Simulation summary

Task: estimate the HISS result for a Si dangling bond (backed by two C and one O) near the interface of SiO2 on 3C-SiC(001) (0.8 Å into the 3C-SiC from interface 2) (remark: one site in one model; the same calculation in HSE06 failed its lab check).
Answer: transition level above valence band of 3C-SiC (+1/0) 2.10 eV